Mg on W's site in amorphous W36Si14N50, mean over sites; r2SCAN meta-GGA (remark: not checked against measurements; a learned potential made the glass; the glass settled further at some sites; sites were chosen for an easy hop of the host's atom); vacancy-mediated migration barrier into an adjacent W vacancy 0.90 eV
substitutional Pt on the W site in amorphous W$_{50}$Si$_{20}$N$_{30}$, sample mean, one value per site; r2SCAN meta-GGA (remark: not checked against measurements; a learned potential made the glass; sites were chosen for an easy hop of the host's atom); vacancy-mediated migration barrier into an adjacent W vacancy 0.60 eV